First-principles data

RbSr2LaBr8 in P2/m
functional: r2SCAN+rVV10
effective hole mass along a direction 21° from the a axis: 2.3 m_0
hole eff. mass (21° from ab-plane normal): 20 m_0
hole effective mass along b: 40 m_0

Li4ZrRuO6 in C2
functional: DFT (r2SCAN)
effective hole mass parallel to a: 2.5 m_0
hole effective mass along b: 26 m_0

C14H20CuN10O8 in P-1
functional: r2SCAN+rVV10
effective hole mass along a direction 3° from the a axis: 5.2 m_0
hole effective mass at 14° from the c axis: 44 m_0

YPSe2S2 in P-1
functional: r2SCAN+rVV10
hole effective mass at 7° from the b axis: 0.55 m_0
effective mass of holes in a direction inclined at 6° to [10−1]: 1.7 m_0
effective mass of holes in a direction inclined at 9° to [101]: 12 m_0

RbLiSO4 in P21/c
functional: DFT (r2SCAN)
hole effective mass along b: 11 m_0
hole effective mass at 27° from the normal to the bc plane: 13 m_0
effective mass of holes in a direction inclined at 8° to [10−1]: 37 m_0

Ag2Zn2TeO6 in C2/m
functional: DFT (r2SCAN)
effective mass of holes in a direction inclined at 3° to [10−1]: 1.3 m_0
hole effective mass along b: 1.6 m_0
effective mass of holes in a direction inclined at 7° to [101]: 4.0 m_0

Co2SbBr8 in C2/m
functional: r2SCAN+U+rVV10
effective mass of holes in a direction inclined at 7° to [10−1]: 3.1 m_0
hole effective mass along b: 5.2 m_0
effective mass of holes in a direction inclined at 32° to [101]: 11 m_0

Ba3CaMo2O9 in C2
functional: r2SCAN+U
hole effective mass along b: 2.2 m_0
c-axis hole effective mass: 3.2 m_0
effective hole mass parallel to a: 11 m_0